Calculated properties

Calculations on 2H-WS$_2$ (space group P63/mmc) with Sn replacing 4.17% of the W atoms (7.7×10²⁰ cm⁻³) (non-SOC calculation, bulk layered phase, ordered array of charge-neutral dopants, undoped lattice constants from r2SCAN+rVV10) with r2SCAN on r2SCAN+rVV10 geometries (remark: not checked against measurements; its carriers are neither clearly free nor bound) yield a shift upon doping of the 4th-lowest conduction-band-edge sublevel of 0.193 eV, a percentage spectral weight of the fourth-lowest split CBM level of 22 %, a shift on doping of the fifth-lowest level into which the conduction band edge splits of 0.367 eV and a spectral weight of the fifth-lowest level into which the conduction band edge splits of 7 %.